Simulation summary

Formula; Symmetry; System; Functional; Remark; Result
Rb4CdP2; R-3m; -; SevenNet-0 (machine-learned potential); -; frequency of the lowest Γ-point optical mode (negative values denote imaginary frequencies) 42.02 cm⁻¹
SrCdO2; P3121; -; HSE06; -; computed bandgap 2.84 eV
Ga8Sb7P; F-43m; -; r2SCAN+D3(BJ)-ATM; -; computed bandgap 0.00 eV
LaAuIn2Si; Imm2; -; PBEsol; without LO-TO splitting; highest Γ-point phonon frequency 332 cm⁻¹
MgTlBiCl6; P312; (11-20) biaxial strain, ε = +1.2%; r2SCAN+rVV10+SOC; -; volume per atom 30.1 Å3/atom
BaCoIn3; Pm-3m; -; r2SCAN; -; computed bandgap 0.00 eV
MoW3O12; Pm; -; MVS; -; effective mass of electrons 0.44 m_e
Rh2NiAl; P4/mmm; -; RPA@r2SCAN; -; formation energy -0.54 eV/atom